B4 ZnO, Ag(Zn)-H(i) associate, charge +1, spin 1/2, about Cs symmetry, nucleus: O with 3 Zn at 1.94 to 2.01 Å and 1 Ag at 2.02 Å, 2.02 Å from the atom with the most spin, mean of 2 alike by HSE06 hybrid DFT (remark: sensitive to the k-mesh) => principal component of A(¹⁷O) with the smallest absolute value 6.39 MHz, oxygen-17 hyperfine interaction tensor eigenvalue with the middle absolute value 6.92 MHz, ¹⁷O A-tensor eigenvalue of largest magnitude -67.4 MHz, core-polarization contribution to the ¹⁷O isotropic hyperfine coupling constant 21.0 MHz
NiAl (#221), potassium diffusing by the vacancy mechanism, Ni-site substitutional–vacancy pair, vacancy also on the Ni site by optB86b-vdW on r²SCAN geometries (remark: the same calculation in r2SCAN missed its lab check; may not be converged with the cell's size; an upper bound) => Q at fixed vacancy concentration 2.31 eV
single Bi atom on unsupported 1H-phase MoSe2 monolayer with one substitutional O at an upper-face Se site by RPBE on r²SCAN+rVV10 geometries (remark: not checked against measurements; assumes that the spin changes freely) => through-sheet diffusion barrier from above, starting at the landing site 5.40 eV, bottom-to-top penetration barrier (Eb) from the as-landed adsorbed state 5.42 eV
aminated monoclinic HfO2(001) with 3.8 × 10¹⁴ cm⁻² bridging NH2 and 3.8 × 10¹⁴ cm⁻² bridging OH, F atom (in C5HF6O2; bonded to C; one of 6 alike) of reacted hexafluoroacetylacetone (enol) (split into C5HF6O2 (on Hf) and H (on O)), adsorbed at a surface density of 0.95 × 10¹⁴ per cm² by r²SCAN ΔSCF on r²SCAN+rVV10 geometries (remark: not checked against measurements; the surface is metastable, as it has a lower form; other products may be lower) => ΔEB(F 1s) vs. F bonded to C in gas-phase Hhfac, mean of 6 alike atoms -1.76 eV, initial-state part of the F 1s shift (relative to F bonded to C in gaseous Hhfac, a mean over 6 such atoms) -0.99 eV, final-state (screening) part of the F 1s shift (relative to F bonded to C in gaseous Hhfac, a mean over 6 such atoms) -0.77 eV
RuTi (Pm-3m), Cr on Ti's site, rich limits set by the pure elements or spontaneous vacancies, ignoring other compounds by RPBE on r²SCAN geometries (remark: not checked against measurements) => defect formation energy of dissolved Cr, Ru-rich chemical potentials, bulk Cr reference 0.43 eV, defect formation energy of dissolved Cr, Ti-rich chemical potentials, bulk Cr reference 1.92 eV
c-Si, Ti(Si) by HSE06 hybrid DFT => nearest-neighbor Ti-Si distance (charge state -1) 2.44 Å, off-centre displacement of the Ti atom at charge -1 0.20 Å
4H-SiC, Be(Si)-S(C) associate, 4H polytype, charge +1, spin 1/2, on the hexagonal site of Si and the quasi-cubic site of C, about C1 symmetry, nucleus: S with 1 Be at 2.09 Å and 3 Si at 2.17 to 2.19 Å, part of the defect, 3.08 Å from the atom with the most spin by HSE06 hybrid DFT => quadrupole coupling constant (QCC) eQV_zz/h for sulfur-33 9.41 MHz, quadrupole asymmetry parameter 0.16, spin density integrated over the atom's Voronoi cell 0.025 electrons, s contribution to the site's PAW-sphere spin magnetisation 0.001 electrons, integrated p spin density inside the atomic PAW sphere 0.018 electrons, d-orbital spin population in the atom's PAW sphere 0.001 electrons
a single Sb adatom at an A step (with a square microfacet) of Ru(0001) by transition-state theory on PBEsol (remark: the same calculation in r2SCAN+rVV10 missed its lab check on barriers) => terrace site-to-site jump frequency per path at 25 °C 8.8e+08 s⁻¹, terrace site-to-site jump frequency per path at 100 °C 4.1e+09 s⁻¹, terrace site-to-site jump frequency per path at 250 °C 2.4e+10 s⁻¹, terrace site-to-site jump frequency per path at 400 °C 6.3e+10 s⁻¹
BP (F-43m) at 3.12% Be occupancy of the B site (1.3×10²¹ Be atoms per cm³), ordered doping, neutral -43m-symmetry centers, lattice parameters constrained to those of the undoped r2SCAN crystal by r2SCAN meta-GGA (remark: not checked against measurements) => average bond length around Be 2.039 Å, Be off-center displacement 0.00 Å, ⟨dNN⟩ of the replaced atom in the pure host 1.964 Å
Ta(CH3)3Cl2(ads) → Ta(CH2)(CH3)2Cl2(ads) + H(ads) on Al3Ta(110) (Al termination, Cl precoverage 7.2 nm⁻²), supercell area of 1.4 nm² by optB88-vdW//rev-vdW-DF2 (remark: the same calculation in rev-vdW-DF2 missed its lab check on clean surfaces' barriers; the surface itself rearranges; the layer rearranges into a lower form than its reference; the layer has a lower arrangement that the search missed; counts from the reactant's rearranged layer; may include a further rebuilding of the surface; a lower path may have been missed) => activation energy from the adsorbed reactant 1.74 eV
a single Co adatom at a close-packed step of Mo(110) by transition-state theory on PBEsol with r²SCAN+rVV10's prefactor (remark: the same calculation in r2SCAN+rVV10 missed its lab check on barriers; functionals disagree on its spin) => k_hop,down per path (T = 25 °C) 8.4e-07 s⁻¹, k_hop,down per path (T = 100 °C) 0.0045 s⁻¹, k_hop,down per path (T = 250 °C) 80 s⁻¹, k_hop,down per path (T = 400 °C) 18000 s⁻¹
reaction ZrCp2Cl2(g) + 6 SiH3Cl(g) → ZrSi2(s) + 2 CpH(g) + 4 SiCl2(g) + 8 H2(g) by rev-vdW-DF2 (remark: this method missed its lab check, putting depositions too far uphill) => electronic energy of reaction 6.76 eV, reaction Gibbs energy at 200 °C with all gaseous species at partial pressures of 1 bar 2.06 eV, reaction Gibbs energy at 300 °C with all gaseous species at partial pressures of 1 bar 1.17 eV, reaction Gibbs energy at 400 °C with all gaseous species at partial pressures of 1 bar 0.28 eV
HfO2:Al,W (12.5 and 6.25 cat%, respectively) in the monoclinic P21/c phase, zero pressure, one Hf26Al4W2O64 SQS by HSE06 hybrid DFT (remark: not checked against measurements) => min(apc, bpc, cpc) 5.077 Å, pseudocubic lattice parameter bpc, with apc ≤ bpc ≤ cpc 5.087 Å, maximum pseudocubic lattice parameter 5.309 Å
hydroxylated α-Al2O3(0001) with 15.3 bridging OH/nm², reaction O-H* + VCl4 → O-VCl3* + HCl (first ligand exchange), 1.37 nm² supercell by r²SCAN+rVV10 (remark: not checked against measurements) => energy change from the separated reactants to the separated products, at the energetically preferred site found -1.43 eV
short-circuited RuO2(100)/Hf0.5Zr0.5O2(001)/RuO2(100) capacitor with a polar Pca2_1 film and O-terminated electrodes, 8 cation planes thick, ordered alloy, rutile RuO2 strained to fit the film, abrupt single-domain model, polarization counted from cubic fluorite, with 1/2 H added for each outermost cation at its top interface, polarized toward the top interface by r²SCAN+rVV10 (remark: not checked against measurements; an electrode reconstructed; sensitive to spin; sensitive to spin in the reference capacitor; the reference film became distorted at an interface) => shift in the top-electrode electron injection barrier, referenced to the stoichiometric interface 0.10 eV
amorphous mixed oxide of indium, gallium and zinc in the atomic proportions 3:2:1, In atom (bonded to 5 O; to 6 O without the defect; 3.83 Å from the defect) at an O vacancy (charge 0; the missing O was bonded to 1 In and 2 Ga; nearest metals In at 1.7 Å, Ga at 1.8 Å, Ga at 2.6 Å, Ga at 3.1 Å and In at 3.8 Å) by r2SCAN meta-GGA (remark: such values missed their lab check, which had only other elements; a learned potential made the glass) => C_Q(¹¹⁵In) -140 MHz, η (EFG) 0.79
Pb2ZrTiO6 (#160), Se(O), 9b site, 1 Ti and 1 Zr neighbors at an average distance of 2.05 Å by DD-RSH-CAM => nearest-neighbor Se-O distance (charge state +6) 1.72 Å, off-centre displacement of the Se atom at charge +6 2.09 Å, nearest-neighbor Se-Ti distance (charge state 0) 2.38 Å, off-centre displacement of the Se atom at charge 0 0.23 Å
one Li atom on free-standing monolayer h-BN with a single B vacancy, at 4% biaxial tension by r²SCAN+rVV10 (remark: not checked against measurements; leaving the opening costs more) => ΔE‡ for passage through the sheet, relative to the landing site 0.92 eV
hydroxylated rutile SnO2(110) with 4.7 terminal OH and 4.7 bridging OH per nm², reaction OH* + HCOOH → O2CH* + H2O (surface group's replacement), 1.29 nm² supercell by ωB97M-V//r²SCAN+rVV10 (remark: not checked against measurements; sensitive to the slab's thickness) => adsorption energy before reaction (negative if bound) -0.71 eV, reaction energy from separated reactants to separated products 0.08 eV, energy change from the separated reactants to the separated products, at the energetically preferred site found -0.21 eV, energy change from separated reactants to products still adsorbed on the surface -0.71 eV, desorption energy of the gas-phase product 0.79 eV
H atom transfer from adsorbed C2H2 to the Al-terminated Ni2Al3(10-11) surface, leaving CHC* by harmonic transition-state theory on optB88-vdW//rev-vdW-DF2 (remark: the same calculation in rev-vdW-DF2 missed its lab check on barriers) => log10 kf(200 °C) in s⁻¹ -2.4, log10 kf(300 °C) in s⁻¹ 0.4, log10 kf(400 °C) in s⁻¹ 2.3, log₁₀(k_−1/s⁻¹), reverse step, per site with θ = 1 for each reacting adsorbate, T = 300 °C 4.6, common logarithm of the reaction probability per molecule striking the surface from the gas at 300 °C 0.0
Si2CN4 (#41), Cr(i) by HSE06 hybrid DFT (remark: a lower state may be missing; this method missed its lab check on levels) => ZPL (e⁻ capture at q = +2) 3.31 eV, lattice reorganization energy λ (e⁻ capture, initial q = +2) 0.95 eV, average phonon energy for electron capture in charge state +2 92 meV, classical ΔEb for nonradiative electron capture at charge +2 1.45 eV, luminescence peak if a centre of charge +2 captures an electron radiatively 2.35 eV, spectral width of the emission at T = 300 K (e⁻ capture, initial q = +2) 0.72 eV
(-111)-oriented monoclinic ZrO2 after surface hydroxylation (4.5 × 10¹⁴ OH/cm² in bridging sites), N atom (bonded to 2 C and Si, and to Zr of the surface; one of 2 alike) of intact adsorbed SiH(NMe2)3, adsorbed at a surface density of 0.75 × 10¹⁴ per cm² by PBEsol ΔSCF on r²SCAN+rVV10 geometries (remark: not checked against measurements; a bond of the surface opens) => N 1s XPS chemical shift vs. gas-phase SiH[N(CH3)2]3 (N bonded to 2 C and Si) 0.10 eV
AlSb (F-43m), recoiling Sb atom, bonded to 4 Al, 144-atom cell at 0 K, kicked about 3° off [111], 68° from pointing at a bonded neighbour, on a line that passes 2.3 Å from the Al atom 4.6 Å ahead by r²SCAN molecular dynamics (remark: not checked against measurements) => Ed (any lasting lattice damage) 12.5 eV, minimum recoil energy to create a vacancy–interstitial pair of either the recoiling atom or another atom 12.5 eV
InSb(110) clean surface, neutral Ga atom on In's site, 1.80 nm² supercell by r²SCAN+rVV10 (remark: this method missed its lab check) => segregation energy from the sixth atomic layer to the top atomic layer, negative if favourable 0.06 eV, ΔE_seg from layer 6 to layer 2, negative when the atom prefers layer 2 0.00 eV, E_seg (layer 6 → layer 3), negative if favorable -0.01 eV, layer-6-to-layer-4 segregation energy, negative values favour segregation 0.00 eV
amorphous In-Ga oxide (In:Ga = 3:1), O atom (bonded to 5 In; to 4 In without the defect; 2.71 Å from the defect) at interstitial H (charge -1; as H on metal; nearest metals In at 1.8 Å, In at 1.9 Å, In at 2.9 Å, In at 3.2 Å and In at 3.3 Å) by HSE06 on r²SCAN geometries (remark: such values missed their lab check; a learned potential made the glass; usually not the lowest form at this charge) => ¹⁷O NMR quadrupolar coupling parameter C_Q -2.16 MHz
an As vacancy near the interface of pseudomorphic In0.5Al0.5As on In0.5Ga0.5As(001), 5.1 Å into the In0.5Al0.5As from interface 1, at a site bonded to 2 Al + 2 In by HISS (remark: one site in one model; one charge is only metastable; the same calculation in HSE06 missed its lab check) => (+1/0) charge transition level above the VBM of In0.5Ga0.5As 1.08 eV, (+1/-1) charge transition level above the VBM of In0.5Ga0.5As 1.04 eV, (0/-1) charge transition level above the VBM of In0.5Ga0.5As 0.99 eV
outward diffusion of O at the Ni/Si-terminated NiSi(010) surface, axes b < a < c, the most weakly bound atom of an adsorbed layer of 10.4 O atoms/nm² (6 per cell), with the others left on the surface, from its most stable site 2.15 to 4.3 Å deep to that up to 2.15 Å deep by BEEF-vdW + harmonic transition-state theory on rescaled rev-vdW-DF2 geometries and vibrations (remark: not checked against measurements) => decimal logarithm of the rate constant k in reciprocal seconds at 200 °C 10.1, decimal logarithm of the rate constant k in reciprocal seconds at 300 °C 10.6, decimal logarithm of the rate constant k in reciprocal seconds at 400 °C 11.0
vapor-phase conversion of Ni(CH3)Cl and Al(CH3)3 into Ni(CH3)2 and Al(CH3)2Cl by exchange of ligands by ωB97M-V//ωB97X-D3(BJ) (remark: not checked against measurements; a ground state's spin is unsure) => enthalpy of reaction at 298 K -3.0 kJ mol⁻¹, reaction Gibbs energy ΔrG at 100 °C and 1 bar -3.9 kJ mol⁻¹, reaction Gibbs energy ΔrG at 200 °C and 1 bar -4.4 kJ mol⁻¹, reaction Gibbs energy ΔrG at 300 °C and 1 bar -4.9 kJ mol⁻¹, reaction Gibbs energy ΔrG at 400 °C and 1 bar -5.4 kJ mol⁻¹
Al(CH3)3 adsorbed on the Rh-precovered (15.8 nm⁻²), Al/Rh-terminated (110) surface of RhAl, supercell area of 1.01 nm² by RPBE//rev-vdW-DF2 (remark: the same calculation in rev-vdW-DF2 missed its lab check on clean surfaces; a bond is so stretched that an adsorbate may be little more than its pieces; an adsorbed state may be short-lived; it may split as it lands) => E_ads (negative if bound) -1.24 eV, change in E_ads with respect to the pristine surface (positive = less strongly bound) -0.82 eV
CH3OH(a) → CH3O(a) + H(a) on the Rh(211) surface with a preadsorbed chlorine density of 5.6 atoms/nm², supercell area of 1.07 nm² by optB88-vdW//rev-vdW-DF2 (remark: the same calculation in rev-vdW-DF2 missed its lab check on clean surfaces' barriers; any barrier to entering the layer is left out) => TS energy vs. gas-phase reactant 0.15 eV
monolayer SiGeSeTe in the SnS structure (Si, Se above, Ge, Te below), optimized from a polar starting geometry by DFT-LDA (remark: not checked against measurements; another form is lower than the polar one) => E_VBM − E_vac (top side) -4.395 eV, E_CBM − E_vac (top side) -3.925 eV
orthorhombic Pca2_1 ZrO2:Mg (3.12% of cation sites) with compensating vacancies on 1.56% and additional uncompensated vacancies on 3.12% of the O sites, zero stress, single Zr31MgO61 SQS, single domain, axis 1 ∥ long axis, axis 3 ∥ P (fluorite reference) by r²SCAN+rVV10 (remark: not checked against measurements) => elastic stiffness constant C11 338 GPa, elastic stiffness constant C22 368 GPa, elastic stiffness constant C33 360 GPa, elastic stiffness constant C23 122 GPa, elastic stiffness constant C13 106 GPa, elastic stiffness constant C12 134 GPa